Calculated properties

- In3Au3S3TeSe2 in Cm, No. 8: PBEsol+D3(BJ) (remark: doubtful: it includes the strain energy of another functional's geometry) energy of mixing from AuInSTe and AuInSSe in the R3m structure 2.375 meV/atom